Crystal	Case	Method	Remark	Half the slab's total excess 2D stress along the 5.01 Å lattice vector (tensile positive) [N/m]	Excess stress per surface transverse to the 5.01 Å cell edge (positive values tensile) [N/m]	Magnitude of the excess shear stress per face along the 5.01 Å cell edge [N/m]
vacuum-separated HfO₂ (001) slab containing 3 cation planes and constructed from the non-centrosymmetric orthorhombic structure (space group Pca2_1)	polar axis c, bare	r2SCAN+rVV10	not checked against measurements; includes the effect of the field from its faces' net charge; it may have no barrier to the lower form; only metastable	0.75	-3.31	0.01